Simulation summary

We ran DFT (PBEsol) on Au<sub>Cu</sub> (site 3 of 4) in Co<sub>3</sub>Cu<sub>4</sub> (space group R3m, No. 160) (x_Au = 25%) and found that its density of states within about 0.4 eV of the Fermi level is 0.775 states/eV per atom, its spin polarisation near the Fermi level is -56.68 %, its net spin moment of the cell is 4.814 μB and its largest spin moment on one atom is 1.680 μB.
We ran DFT (r2SCAN) on Ga<sub>Si</sub> (4-fold site) in Sr<sub>2</sub>Cu<sub>4</sub>ZnSi<sub>3</sub> (space group C222, No. 21) (1-in-9 replacement) and found that its lattice constant a is 5.964 Å, its lattice constant b is 5.966 Å, its lattice constant c is 9.887 Å, its mean distance from the doped site to its 4 nearest neighbours is 2.536 Å and its change in volume per atom is 0.730 %.
When a (101) slab of V<sub>5</sub>Mo<sub>4</sub>Rh (space group P4/mmm, No. 123) (slab thickness = 11.9 Å) is calculated with DFT (r2SCAN), the density of states within about 0.2 eV of the Fermi level is 0.929 states/eV per atom.
We ran DFT (PBEsol) on TiCo2Al2 (space group R3m) and found that its lattice constant a is 2.739 Å, its lattice constant c is 30.03 Å, its density is 5.608 g/cm³, its mean distance to the nearest neighbour is 2.468 Å and its shortest distance between two atoms is 2.456 Å.
When NaF3 (space group R-3m) is calculated with hybrid DFT (HSE06), the calculated widest gap near the Fermi level is 4.239 eV and the calculated gap between filled and empty levels is 4.239 eV.
When neutral V<sub>Pd</sub> in Ba<sub>2</sub>Pd<sub>6</sub>BAs (space group C2/m, No. 12) (vs. pure elements, 30 atoms/cell) is calculated with hybrid DFT (HSE06) (remark: doubtful: it includes the strain energy of another functional's geometry), the formation energy is 1.1 eV.
We ran DFT (PBEsol) on Sb<sub>Si</sub> (next to 6 Ni, 1 Ru and 6 Si) in RuNi<sub>3</sub>Si<sub>4</sub> (space group R3, No. 146) (1-in-16 replacement) and found that its density of states within about 0.4 eV of the Fermi level is 0.321 states/eV per atom.
When Nb substituting for Mo (site 2 of 4) in Mo4SSeTe6 (space group P1) (1 in 16) is calculated with BEEF-vdW (remark: doubtful: it includes the strain energy of another functional's geometry), the substitution energy is -1.0 eV.
When Mg<sub>3</sub>Y<sub>3</sub>AgZn<sub>2</sub> (space group P-62m, No. 189) is calculated with DFT (PBEsol), the volume is 22 Å³/atom.
We ran OFR2 on Li<sub>Rh</sub> in A15 Nb<sub>3</sub>Rh (1-in-8 replacement) and found that its density of states within about 0.4 eV of the Fermi level is 0.899 states/eV per atom.
When Pb<sub>Ga</sub> in TiNbGaAl (space group Pmmm, No. 47) (1-in-8 replacement) is calculated with HISS, the density of states within about 0.4 eV of the Fermi level is 0.387 states/eV per atom.
When a (311) slab of Cu3Au-type MnPt<sub>3</sub> (slab thickness = 4.7 Å) is calculated with DFT (LDA) (remark: doubtful: it includes the strain energy of another functional's geometry), the surface energy is 2.7 J/m2.
When CsRbPdSe2 (space group C2/m) is calculated with BEEF-vdW, the bulk modulus is 24 GPa.
When a (001) film of FeRh2Al8 (about 11 Å thick (on the ordered crystal's own axes)) is calculated with hybrid DFT (HSE06) (remark: not the ground state; doubtful), the work function is 4.6 eV.
We ran DFT (PBEsol) on ScV<sub>4</sub>Ru<sub>5</sub> (space group P4/mmm, No. 123) and found that its volume is 14 Å³/atom.
When Ag<sub>Cr</sub> in MoSi2-type Cr<sub>2</sub>Al (1-in-18 replacement) is calculated with r²SCAN+rVV10, the density of states within about 0.4 eV of the Fermi level is 0.670 states/eV per atom.
We ran DFT (PBEsol) on Ce<sub>4</sub>Cu<sub>4</sub>O<sub>4</sub>TeS<sub>3</sub> (space group I4mm, No. 107) and found that its volume is 16 Å³/atom.
When the (100) surface of BeCd3S4 (space group I-42m) (8.4 Å film) is calculated with DFT (r2SCAN), the ionization energy is 6.3 eV.
We ran DFT (PBEsol) on Sn<sub>Ga</sub> (3-fold site) in SmCoGa<sub>5</sub> (space group P4/mmm, No. 123) (1-in-20 replacement) (remark: not the ground state) and found that its lattice constant a is 4.211 Å, its lattice constant c is 6.816 Å, its mean distance from the doped site to its 3 nearest neighbours is 2.582 Å and its change in volume per atom is 1.560 %.
When Bi<sub>Te</sub> in CuAlSTe (space group Cc, No. 9) (1-in-8 replacement) is calculated with DFT (r2SCAN), the lattice constant a is 8.030 Å, the lattice constant b is 8.030 Å, the lattice constant c is 6.812 Å, the mean distance from the doped site to its 4 nearest neighbours is 2.672 Å and the change in volume per atom is 0.685 %.
We ran HISS on a (10-10) slab of K<sub>2</sub>Pb<sub>2</sub>Ge<sub>2</sub>O<sub>7</sub> (space group P-3, No. 147) (slab thickness = 10.0 Å) and found that its calculated smallest direct gap is 4.098 eV.
We ran DFT (PBEsol) on Mg<sub>2</sub>AuSn (space group P4/mmm, No. 123) (remark: doubtful) and found that its density of states within about 0.2 eV of the Fermi level is 0.312 states/eV per atom.
We ran DFT (PBEsol) on Y<sub>3</sub>AuZn<sub>2</sub>Al<sub>3</sub> (space group P-62m, No. 189) and found that its density of states within about 0.4 eV of the Fermi level is 0.505 states/eV per atom.
When a (11-20) slab of Zr<sub>4</sub>SiC<sub>2</sub>P (space group P-6m2, No. 187) (slab thickness = 8.4 Å) is calculated with r²SCAN+SOC, the work function is 3.1 eV.
When a (010) slab of TaRuSi (space group Pnma, No. 62) (slab thickness = 7.7 Å) is calculated with DFT (PBEsol), the surface energy is 3.1 J/m2.
We ran DFT (r2SCAN) on a (100) slab of PdAuAg<sub>4</sub> (space group C2/m, No. 12) (slab thickness = 8.5 Å) and found that its surface energy is 1.1 J/m2.
We ran r²SCAN+D3(BJ)-ATM on InAl<sub>3</sub>PAs<sub>3</sub> (space group Pmm2, No. 25) and found that its calculated widest gap near the Fermi level is 1.586 eV and its calculated gap between filled and empty levels is 1.586 eV.
When P substituting for Se (site 3 of 3) in TiSe3 (space group P21/m) (1 in 24) is calculated with SOGGA, the calculated gap between filled and empty levels is 0.000 eV.
When Cd6TeS4Se (space group Cm) is calculated with DFT (LDA) (remark: doubtful: it includes the strain energy of another functional's geometry), the formation energy is -0.6 eV/atom.
When a (10-10) slab of HfMo<sub>2</sub>N<sub>3</sub> (space group P6<sub>3</sub>22, No. 182) (slab thickness = 4.3 Å) is calculated with DFT (PBEsol), the work function is 3.6 eV.
When a (311) slab of BaBi<sub>3</sub> (space group Pm-3m, No. 221) (slab thickness = 6.1 Å) is calculated with PET-OMAD-S (machine-learned potential), the surface energy is 0.4 J/m2.
When VGa<sub>2</sub>Al<sub>8</sub> (space group P-1, No. 2) is calculated with hybrid DFT (HSE06) (remark: doubtful: it includes the strain energy of another functional's geometry), the formation energy is -0.1 eV/atom.